Computed values

The (100) face of IrRh3 in No. 139 (9.5-Å-thick slab) was studied in r²SCAN, where its mean nearest-neighbour distance equals 2.626 Å, its extent of the slab's atomic coordinates along the surface normal equals 7.525 Å and its minimum interatomic distance equals 2.601 Å.
Within PBEsol, the (001) face of Fe2Al3 in No. 139 (7.1-Å-thick slab) is found to have a mean nearest-neighbour distance of 2.408 Å, an extent of the slab's atomic coordinates along the surface normal of 5.305 Å and a minimum interatomic distance of 2.378 Å.
The (11-20) surface of pilsenite (Bi4Te3) in R-3m (11.2 Å film) was studied in PBEsol, where its mean nearest-neighbour distance equals 3.008 Å, its extent of the slab's atomic coordinates along the surface normal equals 8.777 Å and its minimum interatomic distance equals 2.938 Å.
The (010) face of Y2Rh2Zn in No. 15 (8.0-Å-thick slab) was studied in r²SCAN, where its mean nearest-neighbour distance equals 2.599 Å, its extent of the slab's atomic coordinates along the surface normal equals 6.779 Å and its minimum interatomic distance equals 2.525 Å.
The (100) surface of ZrRuAl in Cmcm (8.2 Å film) was studied in r²SCAN, where its mean nearest-neighbour distance equals 2.571 Å, its extent of the slab's atomic coordinates along the surface normal equals 6.309 Å and its minimum interatomic distance equals 2.545 Å.
Within PBEsol, a thin film exposing the (100) face of CaFeC (thickness ≈ 12 Å, indices referred to the ordered cell, Y substituted for the outermost Ca) is found to have a mean nearest-neighbour distance of 2.162 Å, an out-of-plane distance between the outermost atoms of 10.17 Å and a distance from a substituted site to the nearest host atom in the film of 2.610 Å.
Within r²SCAN, the (11-20) face of B2NP in No. 160 (5.8-Å-thick slab) is found to have a mean nearest-neighbour distance of 1.618 Å, an extent of the slab's atomic coordinates along the surface normal of 5.808 Å and a minimum interatomic distance of 1.423 Å.
The (100) surface of Cd5SSe4 in I-4 (4.8 Å film) was studied in HSE06, where its mean nearest-neighbour distance equals 2.500 Å, its extent of the slab's atomic coordinates along the surface normal equals 4.007 Å and its minimum interatomic distance equals 2.468 Å.
The (10-10) face of ScZnIn in No. 189 (13.1-Å-thick slab) was studied in r²SCAN, where its mean nearest-neighbour distance equals 2.804 Å, its extent of the slab's atomic coordinates along the surface normal equals 11.45 Å and its minimum interatomic distance equals 2.715 Å.
Within r²SCAN, the (110) face of NbRh2Al3 in No. 123 (4.2-Å-thick slab) is found to have a mean nearest-neighbour distance of 2.542 Å, an extent of the slab's atomic coordinates along the surface normal of 2.122 Å and a minimum interatomic distance of 2.489 Å.
Within r2SCAN+D3(BJ), a 2D sheet of Sb4S3Te3 in No. 10 (2-layer slab) is found to have a mean nearest-neighbour distance of 2.735 Å, an out-of-plane distance between the outermost atoms of 17.92 Å and an average interlayer spacing of 10.28 Å.
Within r²SCAN, the (110) face of Sr2Ru3O8 in No. 12 (16.2-Å-thick slab) is found to have a mean nearest-neighbour distance of 2.023 Å, an extent of the slab's atomic coordinates along the surface normal of 15.12 Å and a minimum interatomic distance of 1.778 Å.
Within HSE06, the (100) face of Cs2AgCuBr6 in No. 139 (14.8-Å-thick slab) is found to have a mean nearest-neighbour distance of 2.675 Å, an extent of the slab's atomic coordinates along the surface normal of 14.71 Å and a minimum interatomic distance of 2.322 Å.
Within PBEsol, a thin film exposing the (010) face of CaZr5N6 (parent-cubic {110} orientation, thickness of about 15 Å, with replacement of the outermost nitrogen by oxygen) is found to have a mean nearest-neighbour distance of 2.230 Å, an out-of-plane distance between the outermost atoms of 12.80 Å and a distance from a substituted site to the nearest host atom in the film of 2.194 Å.
The (110) face of SrPt2In3 in No. 63 (13.5-Å-thick slab) was studied in r²SCAN, where its mean nearest-neighbour distance equals 2.796 Å, its extent of the slab's atomic coordinates along the surface normal equals 12.53 Å and its minimum interatomic distance equals 2.665 Å.
Within r2SCAN+D3(BJ), a 2D sheet of BaPbI in No. 166 (2-layer slab) is found to have a mean nearest-neighbour distance of 3.319 Å, an out-of-plane distance between the outermost atoms of 21.62 Å and an average interlayer spacing of 12.43 Å.
The (100) face of HfO2 in No. 12 (10.3-Å-thick slab) was studied in r²SCAN, where its mean nearest-neighbour distance equals 2.002 Å, its extent of the slab's atomic coordinates along the surface normal equals 9.543 Å and its minimum interatomic distance equals 1.928 Å.
Within r²SCAN, the (110) face of Ba3SrCa2 in No. 123 (9.9-Å-thick slab) is found to have a mean nearest-neighbour distance of 4.053 Å.
The (101) surface of Ca4PtAu in P4/mmm (4.0 Å film) was studied in r²SCAN, where its mean nearest-neighbour distance equals 2.979 Å, its extent of the slab's atomic coordinates along the surface normal equals 2.403 Å and its minimum interatomic distance equals 2.890 Å.
The (100) surface of BaAu2Sn2 in P4/nmm (4.8 Å film) was studied in r²SCAN, where its mean nearest-neighbour distance equals 2.835 Å, its extent of the slab's atomic coordinates along the surface normal equals 2.933 Å and its minimum interatomic distance equals 2.704 Å.
The (110) surface of TiNiAg in I4mm (6.7 Å film) was studied in r²SCAN, where its mean nearest-neighbour distance equals 2.496 Å, its extent of the slab's atomic coordinates along the surface normal equals 4.522 Å and its minimum interatomic distance equals 2.343 Å.
The (110) face of Cs2BiF6 in No. 225 (9.9-Å-thick slab) was studied in r²SCAN, where its mean nearest-neighbour distance equals 2.346 Å, its extent of the slab's atomic coordinates along the surface normal equals 9.302 Å and its minimum interatomic distance equals 2.070 Å.
Within r²SCAN, the (110) face of MgTaRuIr in No. 216 (11.0-Å-thick slab) is found to have a mean nearest-neighbour distance of 2.625 Å, an extent of the slab's atomic coordinates along the surface normal of 9.693 Å and a minimum interatomic distance of 2.559 Å.
The (11-20) face of MgCrF6 in No. 149 (7.2-Å-thick slab) was studied in r²SCAN, where its mean nearest-neighbour distance equals 1.797 Å, its extent of the slab's atomic coordinates along the surface normal equals 7.473 Å and its minimum interatomic distance equals 1.680 Å.